tetragonal La2ScCu (P4mm) was studied in PET-OMat-S (machine-learned potential) (remark: without LO-TO splitting), where its highest Γ-point phonon frequency equals 166 cm^-1. Within r²SCAN+SOC, In2Ga2AlAs5 (I-4m2) is found to have a heat of formation of -0.45 eV atom⁻¹. CaIn3 (Pm-3m) was studied in r2SCAN, where its D(E) averaged from about 0.2 eV below to about 0.2 eV above E_F equals 0.435 states/eV per atom, its direction-averaged Drude plasma frequency equals 7.395 eV and its (ρλ)_avg over directions equals 10.29 10⁻¹⁶ Ω m². Within rMS-RPBEl, Cs2SeF2Br3Cl (Fmm2) (remark: doubtful) is found to have a hole effective mass m_h* harmonically averaged over directions of 2.887 mₑ.